DFT results

Within PBEsol, a perovskite SrTiO3 supercell of 8 formula units with 1 Ti replaced by Sc and another 1 by Nb (lowest arrangement found, stress-free, space group P1, pseudocubic axes a ≤ b ≤ c) (remark: not checked against measurements; functionals give different space groups) is found to have a unit cell parameter a of 3.924 Å, a length of lattice vector b of 3.925 Å, a c of 3.926 Å, a cell volume divided by the number of formula units of 60.47 Å^3, a mean octahedron–anion–octahedron bond angle of 167.3 ° and a maximum absolute deviation of the lattice angles α, β, γ from 90° of 0.2 °.
Within CCSD(T)//ωB97X-D3(BJ), the gas-phase dissociative ionization e⁻ + NEtMe → CH3CH2NCH2⁺ + H + 2 e⁻ (parent molecule: ethylmethylaminyl radical) (remark: not checked against measurements) is found to have a 0 K thermochemical limit for the reaction of 10.36 eV.
Within r²SCAN-D4//ωB97X-D3(BJ), the electron-induced loss of a singly charged fluorine cation from gas-phase MoF4Cl leaving neutral MoF3Cl and 2 free electrons (remark: not checked against measurements) is found to have a 0 K thermochemical limit for the reaction of 21.71 eV.
Within optB88-vdW//rev-vdW-DF2, CCHCHCHCHC adsorbed on Ru(10-15) (remark: the same calculation in rev-vdW-DF2 missed its lab check) is found to have a formation energy relative to CH4(g) and H2(g) of 4.47 eV.
Within r²SCAN+rVV10//rev-vdW-DF2, *SiCl3F → *SiCl2F + *Cl on the Co/Si-terminated CoSi(100) facet (remark: the same calculation in rev-vdW-DF2 missed its lab check; DFT didn't follow the whole path; the slab's lower magnetic state isn't used) is found to have an intrinsic activation energy of the surface step, from the adsorbed reactant of 0.34 eV and a TS energy vs. gas-phase reactant of -0.37 eV.
Within a collision-limit estimate on r²SCAN-D4//PBE0-D3(BJ), the gas-phase reaction SiMe3(NHiPr) → SiMe3 + NHiPr (remark: not checked against measurements) is found to have a log₁₀ of the upper-bound high-pressure-limit rate coefficient in s⁻¹ at 200 °C of -24.0, a log₁₀ of the upper-bound high-pressure-limit rate coefficient in s⁻¹ at 300 °C of -16.4 and a log₁₀ of the upper-bound high-pressure-limit rate coefficient in s⁻¹ at 400 °C of -11.0.
Within r2SCAN, a Si_Os center in OsSi (osmium silicide) [No. 221] is found to have a point-defect relaxation volume from a 216-site supercell calculation of 1.8 Å^3, a d_min(defect–Si) of 2.59 Å and a Bader charge on the Si point-defect atom of 0.18 e.
Within r2SCAN, an O atom (bonded to 2 In and 1 Zn; to 3 In and 1 Zn without the defect; 2.42 Å from the defect) at an O vacancy (charge 0; the missing O was bonded to 4 In; nearest metals In at 1.9 Å, In at 2.2 Å, In at 2.6 Å, In at 2.7 Å and Zn at 3.2 Å) in amorphous In-Ga-Zn-O (In:Ga:Zn = 2:1:1) (remark: not checked against measurements; a learned potential made the glass; with the core hole its sign may differ) is found to have an initial-state oxygen 1s core-electron binding energy minus its mean value in the film without defects of -0.35 eV and a ΔEB(O 1s, initial state) with respect to the same site in the defect-free cell of -0.10 eV.
the reaction Si2H6* → SiH3SiH2* + H* on Si-terminated CoSi2(111) precovered with 3.6 CO per nm² (1.12 nm² cell) was studied in harmonic transition-state theory on RPBE//rev-vdW-DF2, where its log10 of the site-normalized backward rate constant in s⁻¹ at unit coverages, 300 °C equals 3.6 and its log10 of the reactive sticking coefficient at 300 °C, neglecting site blocking by the layer equals -12.9.
the aqueous cleavage of the Si-N bond of Si(SiH3)(NH2)2-NHSiH3 (a cluster model of silicon-rich nitride) by HF (3 further explicit waters, etchant at 1 mol/L, associative path) was studied in ωB97M-V/C-PCM//B3LYP-D4 (remark: this method missed its lab check; in ωB97M-V/SMD it lies below a neighboring minimum, so is no barrier from that side), where its ΔG of TS1 for Si-F bond formation at 25 °C with respect to the separate reactants equals 13.2 kJ mol⁻¹, its G(TS2, 2 H transfers) − G(separated reactants) at 25 °C equals 5.7 kJ mol⁻¹, its Gibbs free energy of the fourth transition state (H transfer) relative to the separated reactants at 25 °C equals -11.1 kJ mol⁻¹ and its ΔG‡ of the Si-N bond-breaking transition state TS6 with respect to the separated reactants at 25 °C equals -12.8 kJ mol⁻¹.
HfCl4 adsorbed on a full inhibitor layer of bis(dimethylamino)dimethylsilane (bound by SiMe2(NMe2)2 + H* → SiC4H12N* + C2H7N; 1.8 per nm²) on amorphous Al2O3 with 7.2 OH per nm² (1.11 nm² cell) was studied in r²SCAN+rVV10 (remark: not checked against measurements; includes a rearrangement of the surface; one patch of a glass that a learned potential made; the slab has a lower form), where its non-dissociative adsorption energy (negative if bound) equals -1.46 eV.
Within rev-vdW-DF2, *CH2CHCHC → *CHCHCHC + *H on the Al/Ni-terminated NiAl(110) facet (remark: this method missed its lab check) is found to have an intrinsic activation energy of the surface step, from the adsorbed reactant of 0.53 eV.
gaseous ZrCl(NH2)2⁺ (cation of: diamidochlorozirconium) was studied in ωB97M-V//ωB97X-D3(BJ), where its spin multiplicity of the ground state equals 1.
A Cu_Ga center in beta-Ga2O3 [No. 12] (on the 4i site with 6 O neighbours at a mean 2.00 Å) was studied in r2SCAN (remark: the spin is unsure), where its unpaired electron number in the q = 0 state equals 2, its unpaired electron number in the q = -1 state equals 1, its m_loc(Cu), q = 0, PAW-sphere projection equals 0.99 Bohr magnetons and its m_loc(Cu), q = -1, PAW-sphere projection equals 0.71 Bohr magnetons.
Within HSE06 (relaxed in HSE06), a substitutional H on an O site in amorphous indium gallium oxide (In/Ga = 1/5) (mean over sites, Fermi level at the conduction band minimum, against ½O2 and ½H2) (remark: a learned potential made the glass; not checked against measurements; some of its traps are shallow in r2SCAN, and may ionise in a larger cell) is found to have a defect formation energy E^f[X^q] for q = -1 of 4.49 eV.
One CH4 molecule in amorphous-phase Si4O5N2 (at one cell's bottleneck, in a ring of 9 Si, 2 N and 7 O atoms, centred 1.94 Å from the nearest atom of the undisturbed glass, closest contact H to N 2.05 Å) was studied in transition-state theory on r²SCAN+rVV10 (remark: not checked against measurements; a learned potential made the glass; uncertain by an order of magnitude or more; a real film may be far more permeable), where its log10 permeability coefficient (mol m⁻¹ s⁻¹ Pa⁻¹) for that cell at 25 °C, dilute gas equals -66.8, its log10 permeability coefficient (mol m⁻¹ s⁻¹ Pa⁻¹) for that cell at 200 °C, dilute gas equals -48.0, its log10 permeability coefficient (mol m⁻¹ s⁻¹ Pa⁻¹) for that cell at 400 °C, dilute gas equals -38.4 and its log10 permeability coefficient (mol m⁻¹ s⁻¹ Pa⁻¹) for that cell at 900 °C, dilute gas equals -28.6.